Calculated properties

LAK on r²SCAN geometries predicts that a Zn atom (bonded to 6 O at 2.00 to 2.27 Å) in amorphous Ga-Zn oxide (Ga:Zn = 1:1) (defect-free, quenched sample 4) (remark: such values missed their lab check; a learned potential made the glass) has a ⁶⁷Zn NQCC (C_Q) of 16.1 MHz. LAK on r²SCAN geometries predicts that a Zn atom (bonded to 5 O; 3.64 Å from the defect) at an O vacancy holding one H (charge -1; as H on metal; the missing O was bonded to 1 Ga and 3 Zn; nearest metals Zn at 1.7 Å, Ga at 1.9 Å, Zn at 1.9 Å, Zn at 2.0 Å and Zn at 3.5 Å) in a-GaZnO (Ga:Zn = 1:2) (remark: such values missed their lab check; a learned potential made the glass; it may ionize in a larger cell; metals trap two of the electrons, and in HSE06 such forms are almost never as stable as charge +1) has a ⁶⁷Zn NQCC (C_Q) of 16.7 MHz.